First-principles data

- Sr2IrGa6 (P-3m1), 193Ir Mössbauer spectrum: DFT-r2SCAN quadrupole splitting (Ir) -1.18 mm/s, field gradient Vzz (Ir) -7.64 ×10²¹ V/m², field gradient's asymmetry (Ir) 0.00
- La5PtAu2 (Pbam, orthorhombic), 197Au Mössbauer spectrum: DFT-r2SCAN quadrupole splitting (Au) 1.40 mm/s, field gradient Vzz (Au) 12.6 ×10²¹ V/m², field gradient's asymmetry (Au) 0.52
- Sc2AuGe (P2_1/m, monoclinic), 197Au Mössbauer spectrum: DFT-r2SCAN quadrupole splitting (Au) -1.70 mm/s, field gradient Vzz (Au) -14.0 ×10²¹ V/m², field gradient's asymmetry (Au) 0.97
- LaFeIrGe2 (I-4m2), 193Ir Mössbauer spectrum: DFT-r2SCAN quadrupole splitting (Ir) -0.09 mm/s, field gradient Vzz (Ir) -0.54 ×10²¹ V/m², field gradient's asymmetry (Ir) 0.44